Relaxed structures from a DFT study of the gas-phase protolysis Mo(CH2CHCH2)4 + N2H4 → Mo(CH2CHCH2)3(NH2NH) + CH3CHCH2

They can include metastable forms and fragments. Learned potentials proposed many of the starting structures.

A free molecule (9 C, 18 H, 1 Mo and 2 N atoms, singlet), relaxed in ωB97X-D3(BJ):
30
pbc="F F F"
Mo 0.041 0.131 -0.005
C 1.321 -0.018 -1.914
H 2.286 0.503 -1.904
H 1.392 -1.056 -2.243
C 0.174 0.76 -2.167
H 0.269 1.848 -2.216
C -1.125 0.244 -1.996
H -1.949 0.961 -2.04
H -1.375 -0.774 -2.297
C -2.192 0.141 0.602
H -2.899 -0.546 0.133
H -2.425 1.202 0.488
C -1.429 -0.33 1.679
H -1.537 -1.385 1.94
C -0.339 0.411 2.215
H -0.471 1.477 2.437
H 0.287 -0.111 2.947
C -0.155 -2.124 -0.484
H -1.14 -2.583 -0.344
H 0.297 -2.339 -1.454
C 0.632 -1.955 0.676
H 0.217 -2.242 1.644
C 1.805 -1.167 0.685
H 2.526 -1.221 -0.131
H 2.245 -0.954 1.665
N -0.223 2.242 0.056
H -0.603 2.58 0.935
N 1.132 1.917 0.293
H 1.489 2.106 1.221
H 1.749 2.284 -0.422
